DFT results

Within r2SCAN+rVV10, the reaction Al-O-H* + SiMe3(NMe2) → Al-O-SiMe3* + HNMe2 (next cycle's ligand exchange; following O-H* + AlMe3 → O-AlMe2* + CH4 and then O-AlMe2* + H2O → O-AlMe(OH)* + CH4 and then O-AlMe(OH)* + H2O → O-Al(OH)2* + CH4; the grafted Al is bonded to one O and one OH of the surface) on α-cristobalite SiO2(101) with 4.9 single silanols per nm² (1.63 nm² cell) (remark: the starting surface has a lower form) is found to have a length of the new Si-O bond in the product of 1.66 Å and a length of the new H-O bond in the product of 1.00 Å.
Within r2SCAN+rVV10, the etch step (*N)(*O)2SiF + H2O(g) → (*O)2SiF(OH) + *NH (H2O breaking the Si-N back bond) on amorphous Si2N2O with 1.7 NH2, 3.4 OH and 3.4 NH per nm² (at the Si that starts bonded to F at 1.59, O at 1.62, O at 1.62 and N at 1.70 Å, whose 1.70 Å bond breaks, 1.18 nm² cell) (remark: its edge-sharing tetrahedra may be unusually reactive; one patch of a glass that a learned potential made; one site of one small amorphous model; the path runs on past a lower adduct; the surface is metastable, as it has a lower form) is found to have a length of the new Si-O bond in the product of 1.63 Å and a length of the new N-H bond in the product of 1.01 Å.